Simulation summary

HSE06 predicts that RbKUBr6 (P-31c) has a calculated band gap of 3.18 eV.
r2SCAN gives NaBiWO4(SeO4) (I-4) a calculated band gap of 4.20 eV.
r2SCAN+rVV10 predicts that C17H18N2O (P-1) has a calculated band gap of 2.79 eV.
HSE06 predicts that C10H12N2NiO6S2 (P-1) has a calculated band gap of 3.80 eV.
HSE06 predicts that Hg2CdSe3 (Cc) has a calculated band gap of 0.37 eV.
r2SCAN predicts that SrYGa (Pnma) has a calculated band gap of 0.14 eV.
r2SCAN+rVV10 gives LiPaZrSe4 (Imma) a calculated band gap of 0.00 eV.
HSE06 gives Yb4O4Se3 (C2/m) a calculated band gap of 0.00 eV.
HSE06 gives Ca3SeS2 (Immm) a calculated band gap of 3.18 eV.
r2SCAN gives Cr2Rh3Ir3 (Pm) a calculated band gap of 0.00 eV.
HSE06 predicts that Er(OH)2Cl (P2_1/m) (remark: 4f levels left out) has a calculated band gap of 6.25 eV.
r2SCAN+rVV10 predicts that K3TlTe2 (Ibam) has a calculated band gap of 1.26 eV.